First-principles data

Compound & Case & Theory & Remark & Adsorbate–surface F–Si bond length [Å] & Perpendicular height above the outermost heavy atom of the adsorbate-free substrate [Å] \\
\hline
4H-SiC (11-20), clean & F atom (bonded to Si of the surface) of reacted HF (split into F (on Si) and H (on C)), coverage 0.93 per nm² & r2SCAN+rVV10 & other products may be lower & 1.59 & 1.4 \\